Simulation summary

[r²SCAN+rVV10] porous organosilicate glass (SiCOH) with a CH3:Si ratio of 2:3 (Si27C18O45H54 model), reaction Si-CH3 + HF → Si-F + CH4 of one molecule with one Si-CH3 bond, at the saddle point for one representative bond, initial d(Si–C) = 1.84 Å, attacked Si bound to 3 O + 1 C, leaving C to 3 H + 1 Si, initial angles to the bond at C = 110°, 111°, 112° (remark: the glass is a bond-switching model): Bader effective charge of the Si being attacked = 3.20 e, AIM charge on the departing carbon atom = -0.68 e, partial charge (Bader) on the molecule's F = -0.79 e, AIM charge on the hydrogen atom being transferred = 0.48 e
[r²SCAN+rVV10] silicon-rich hydrogenated amorphous silicon nitride (SiN:H) with 13% H (modelled as Si52N56H16), reaction Si-H + HF → Si-F + H2 of one molecule with one Si-H bond, at one 1.49 Å bond picked for a low transition state, with the attacked Si bonded to 1 H, 2 N and 1 Si, and the leaving H to 1 Si, at the transition state (remark: the glass is a bond-switching model): Bader effective charge of the Si being attacked = 2.32 e, AIM charge on the departing hydrogen atom = -0.47 e, partial charge (Bader) on the molecule's F = -0.78 e, AIM charge on the hydrogen atom being transferred = 0.43 e
[r²SCAN+rVV10] PSG with a cation fraction P/(P + Si) of 1/9 (model Si32P4O74), reaction Si-O + H2O → Si-OH + H-O of one molecule with one Si-O bond, local environment of one typical 1.62 Å bond before the molecule approaches: 4 O around the attacked Si, 2 Si around the departing O, with a 148° bond angle at the latter (remark: the glass is a bond-switching model): Bader effective charge of the Si being attacked = 3.28 e, AIM charge on the departing oxygen atom = -1.64 e
[r²SCAN+rVV10] organosilicate glass (SiCOH) with CH2 as a quarter of its bridges (modelled as Si32C16O48H32), reaction Si-C + H2O → Si-OH + H-C of one molecule with one Si-C bond, at one 1.87 Å bond picked as typical, with the attacked Si bonded to 2 O and 2 C, and the leaving C to 2 H and 2 Si at angles of 108°, 108° and 120° to the bond, in the product (remark: the glass is a bond-switching model): Bader effective charge of the Si being attacked = 3.14 e, AIM charge on the departing carbon atom = -0.68 e, partial charge (Bader) on the molecule's O = -1.42 e, AIM charge on the hydrogen atom being transferred = -0.05 e
[r²SCAN+rVV10] Si22C22O33H66 supercell representing low-k OSG (SiCOH) with one terminal methyl per Si, reaction Si-CH3 + HCl → Si-Cl + CH4 of one molecule with one Si-CH3 bond, at one 1.84 Å bond picked for a low transition state, with the attacked Si bonded to 3 O and 1 C, and the leaving C to 3 H and 1 Si at angles of 111°, 111° and 112° to the bond, before the molecule comes (remark: the glass is a bond-switching model): Bader effective charge of the Si being attacked = 3.14 e, AIM charge on the departing carbon atom = -0.73 e
[r²SCAN+rVV10] hydrogenated amorphous silicon carbide (SiC:H) with 42% H (modelled as Si40C44H60), reaction Si-CH3 + H2O → Si-OH + CH4 of one molecule with one Si-CH3 bond, at one 1.89 Å bond picked for a low product, with the attacked Si bonded to 3 C and 1 Si, and the leaving C to 3 H and 1 Si at angles of 107°, 107° and 119° to the bond, before the molecule comes (remark: the glass is a bond-switching model): Bader effective charge of the Si being attacked = 2.02 e, AIM charge on the departing carbon atom = -0.74 e
[r²SCAN+rVV10] a-SiO2, reaction Si-O + H2 → Si-H + H-O of one molecule with one Si-O bond, in the activated complex for reaction at Si in 4-fold O coordination, cleaving a typical 1.62 Å bond to O that links 2 Si at an angle of 139° (remark: a learned potential made the glass; the highest of 2 saddles): Bader effective charge of the Si being attacked = 3.20 e, AIM charge on the departing oxygen atom = -1.56 e, q_Bader(attacking H of the molecule) = -0.63 e, AIM charge on the hydrogen atom being transferred = 0.61 e
[r²SCAN+rVV10] amorphous Si40O70 cell representing SiOₓ at x = 1.75, reaction Si-Si + HF → Si-F + H-Si of one molecule with one Si-Si bond, at one 2.32 Å bond picked as typical, with the attacked Si bonded to 3 O and 1 Si, and the leaving Si to 3 O and 1 Si at angles of 104°, 114° and 115° to the bond, at the transition state (remark: the glass is a bond-switching model; other bonds change too): Bader effective charge of the Si being attacked = 3.09 e, AIM charge on the departing silicon atom = 2.80 e, partial charge (Bader) on the molecule's F = -0.74 e, AIM charge on the hydrogen atom being transferred = -0.32 e
[r²SCAN+rVV10] hydrogenated amorphous silicon carbonitride (a-SiCN:H, 39 at.% H, Si36N22C28H54 cell), reaction Si-H + NH3 → Si-NH2 + H2 of one molecule with one Si-H bond, at one 1.47 Å bond picked as typical, with the attacked Si bonded to 1 H and 3 N, and the leaving H to 1 Si, with the molecule beside it, before it reacts (remark: the glass is a bond-switching model): Bader effective charge of the Si being attacked = 2.98 e, AIM charge on the departing hydrogen atom = -0.67 e, partial charge (Bader) on the molecule's N = -1.17 e, AIM charge on the hydrogen atom being transferred = 0.40 e
[r²SCAN+rVV10] a-SiN:H ([H] = 20 at.%, cell composition Si44N62H26), reaction Si-H + H2 → Si-H + H2 of one molecule with one Si-H bond, at one 1.48 Å bond picked as typical, with the attacked Si bonded to 1 H and 3 N, and the leaving H to 1 Si, at the transition state (remark: the glass is a bond-switching model; other bonds change too): Bader effective charge of the Si being attacked = 3.07 e, AIM charge on the departing hydrogen atom = -0.35 e, q_Bader(attacking H of the molecule) = -0.50 e, AIM charge on the hydrogen atom being transferred = 0.07 e
[r²SCAN+rVV10] a-Si2N2O, reaction Si-O + H2O → Si-OH + H-O of one molecule with one Si-O bond, one 1.63 Å bond screened for a low transition-state energy, first shell of attacked Si: 3 O and 1 N, of leaving O: 2 Si at 122° from the bond, molecule at the site but not yet reacted (remark: a learned potential made the glass): Bader effective charge of the Si being attacked = 3.22 e, AIM charge on the departing oxygen atom = -1.62 e, partial charge (Bader) on the molecule's O = -1.36 e, AIM charge on the hydrogen atom being transferred = 0.67 e
[r²SCAN+rVV10] amorphous Si44O66 cell representing SiOₓ at x = 1.5, reaction Si-Si + NH3 → Si-NH2 + H-Si of one molecule with one Si-Si bond, at one 2.33 Å bond picked as typical, with the attacked Si bonded to 3 O and 1 Si, and the leaving Si to 1 O and 3 Si at angles of 104°, 108° and 114° to the bond, with the molecule beside it, before it reacts (remark: the glass is a bond-switching model; other bonds change too): Bader effective charge of the Si being attacked = 2.28 e, AIM charge on the departing silicon atom = 1.02 e, partial charge (Bader) on the molecule's N = -1.33 e, AIM charge on the hydrogen atom being transferred = 0.47 e